DFT results

| Compound | Symmetry | Theory | Result |
|---|---|---|---|
| Al₄Se₃SCl₄ | P3m1 | rVV10 | cell volume per atom 26 Å³ per atom |
| Nb₂CSi | Pmn2₁ | hybrid DFT (HSE06) | calculated E_gap 0.0 eV |